| Compound | Space group | System | Functional | Electron band mass [mₑ] |
|---|---|---|---|---|
| Al1 Ga2 N3 | Cm | +4.5% (100) biaxial strain | PBEsol | 0.19 |
| Al2 Ga2 P3 Sb1 | Pm | - | LDA | 0.25 |
| Mg1 Se2 Zn1 | P3m1 | - | SCAN | 0.16 |
| Al2 Ga2 O8 Sn1 | C2/m | - | vdW-DF2 | 0.33 |